Relaxed structures from a DFT study of cleavage through a sheet of Si on Mo sites in the (001) plane of MoSi2 (I4/mmm); C11b structure, 2.44 Si per nm² or 1 per 4 primitive cells of the plane, neutral cell, cut between atomic planes 1.33 Å apart, with Si outermost on both sides

They can include metastable forms, forms that only their symmetry keeps from distorting, and reference structures, such as a clean host or a free molecule. Many lattices were held, and may come from another functional. Learned potentials proposed many of the starting structures, and made any amorphous part.

A slab (11 Mo and 25 Si atoms), relaxed in r2SCAN with the first 12 atoms held:
36
Lattice="6.4041 0 0 0 6.4041 0 0 0 22.9" pbc="T T F"
Si 1.603 1.601 10.159
Si 4.805 1.601 10.159
Si 1.603 4.803 10.159
Si 4.805 4.803 10.159
Mo 0.002 0 11.446
Mo 3.204 0 11.446
Mo 0.002 3.202 11.446
Mo 3.204 3.202 11.446
Si 1.603 1.601 12.734
Si 4.805 1.601 12.734
Si 1.603 4.803 12.734
Si 4.805 4.803 12.734
Si 0.001 0.002 6.349
Si 3.205 0.002 6.349
Si 3.207 3.2 6.349
Si 6.403 3.2 6.349
Mo 1.603 1.6 7.585
Mo 4.805 1.6 7.589
Mo 1.603 4.803 7.578
Mo 4.805 4.804 7.584
Si 0.003 3.204 8.84
Si 3.203 3.204 8.84
Si 0.005 6.402 8.838
Si 3.201 6.402 8.838
Si 0.137 3.288 14.036
Si 3.069 3.288 14.036
Si 0.039 6.329 14.048
Si 3.167 6.329 14.048
Si 4.805 2.048 15.216
Mo 1.603 1.592 15.32
Mo 4.805 4.633 15.337
Mo 1.603 4.827 15.316
Si 3.558 0.27 16.422
Si 6.052 0.27 16.422
Si 0.228 3.286 16.739
Si 2.978 3.286 16.739

A periodic cell of the crystal with a sheet of the guest (Mo11Si25), relaxed in r2SCAN with its height free:
{"group": "C2/m", "cell": {"a": 9.057, "b": 9.057, "c": 11.932, "beta": 100.94}, "sites": [["Mo", "2c", 0, 0, 0.5], ["Mo", "4f", 0.25, 0.25, 0.5], ["Mo", "4i", 0.1664, 0, 0.1672], ["Mo", "4i", 0.1671, 0.5, 0.1668], ["Mo", "8j", 0.0831, 0.2496, 0.8329], ["Si", "2d", 0, 0.5, 0.5], ["Si", "4i", 0.0557, 0.5, 0.7228], ["Si", "4i", 0.0558, 0, 0.7236], ["Si", "4i", 0.1106, 0, 0.9443], ["Si", "4i", 0.1112, 0.5, 0.9433], ["Si", "4i", 0.2191, 0, 0.3896], ["Si", "4i", 0.226, 0.5, 0.3891], ["Si", "8j", 0.0275, 0.2467, 0.6106], ["Si", "8j", 0.1392, 0.2496, 0.0566], ["Si", "8j", 0.1943, 0.2501, 0.2768]]}
